We ran PBEsol+D3(BJ) on an ultrathin sheet of BiSbSe$_{2}$Te (space group R3m) (number of layers: 2) and found that its direction-averaged hole mass m$_{h}$ (harmonic mean) is 0.301 m₀.